DFT results

HSE06 gives the (010) surface of LaVOSe2 in C2/m (5.8 Å film) a maximum atom-resolved spin moment of 2.605 μB.

HSE06 predicts that the (100) surface of CaMnF6 in C2/m (3.9 Å film) (remark: doubtful: the result may have an error that comes from the set-up or the analysis) has a maximum atom-resolved spin moment of 2.597 μB.